Q: What does r2SCAN meta-GGA give for InRh3V2 [P4/mmm, no. 123]?
A: The V 3d PDOS at EF (states/eV/V atom) is 1.05, the Rh 4d PDOS at EF (states/eV/Rh atom) is 0.37, the In 5s PDOS at EF (states/eV/In atom) is 0.028 and the In 5p PDOS at EF (states/eV/In atom) is 0.11.

Q: What does r2SCAN meta-GGA give for zircon-type O4PSc [I41/amd, no. 141]?
A: The electron effective mass in the ab plane is 3.0 m0 and the electron effective mass me* along the c direction is 22 m0.

Task: estimate the r2SCAN meta-GGA result for Au12Cu6Ni [R-3, no. 148].
Answer: volume 15.4 Å^3/atom

Q: What does r2SCAN meta-GGA give for PuH2 [Fm-3m]?
A: The magnetic moment per atom is 0.00 μB/atom.

Task: estimate the r2SCAN+rVV10 shifted to the HSE06 gap result for K2P2Pt [Cmcm, no. 63].
Answer: calculated absorption onset relative to the band gap 0.19 eV, direct absorption onset at α = 10 μm⁻¹ 1.68 eV and ideal PCE at 0.5 μm absorber thickness (direct transitions only) 27.8 %

Task: estimate the r2SCAN meta-GGA result for TiRh2Pd [P4/mmm].
Answer: ρ × λ (worst axis) 9.20 ×10⁻¹⁶ Ω m²

Task: estimate the r2SCAN meta-GGA result for InIrSc [P-62m, no. 189].
Answer: mean imaginary part of the interband dielectric function from 800 to 2500 nm 29

Q: What does r2SCAN meta-GGA give for Mo3P [I-42m]?
A: The Mo 4d PDOS at EF (states/eV/Mo atom) is 0.86 and the P 3p PDOS at EF (states/eV/P atom) is 0.082.

Task: estimate the r2SCAN+U shifted to the HSE06 gap result for BMn2O4 [P21/c, no. 14].
Answer: calculated absorption onset relative to the band gap 0.00 eV, direct absorption onset at α = 10 μm⁻¹ 2.63 eV, absorption coefficient at 589 nm from direct transitions 0.00 per μm and ideal PCE at 0.5 μm absorber thickness (direct transitions only) 12.1 %

Q: What does r2SCAN meta-GGA give for Ga4IrZn [I4/mcm, no. 140]?
A: The mean Ir Bader volume is 20.9 Å³, the mean Zn Bader volume is 13.4 Å³ and the mean Ga Bader volume is 16.0 Å³.

Task: estimate the r2SCAN meta-GGA result for SrLa2Rh [P63/mmc].
Answer: ωp 2.35 eV, vF,rms 3.37 ×10⁵ m/s, ρ0 × λ 31.5 ×10⁻¹⁶ Ω m², lowest Drude plasma frequency 2.22 eV, largest intraband plasma frequency 2.41 eV and resistivity–mean free path product along the best axis 30.6 ×10⁻¹⁶ Ω m²

Task: estimate the r2SCAN+rVV10 result for Cl2La6S3Si [C2/m, no. 12].
Answer: volume 26.1 Å^3/atom